DFT results

Compound & System & Functional & Remark & ΔBE(Ti 2p3/2) vs. the substrate peak [eV] \\
\hline
clean rutile TiO$_2$(110) surface & surface Ti atom (bonded to 5 O, and to Cl of the adsorbate; 1.3 Å below the adsorbate-free surface's top heavy atom; one of 2 alike) beside the adsorbed product of the step Si2Cl6 → SiCl3* + SiCl3* (SiCl3 = trichlorosilyl), adsorbed at a surface density of 0.87 × 10¹⁴ per cm² & PBEsol ΔSCF on r2SCAN+rVV10 geometries & its lab check passed, but had no case like this; the product may have lower forms; less sure, as electrons probably drifted into a level that the hole pulls down; less sure for a transition metal in a compound & -0.09 \\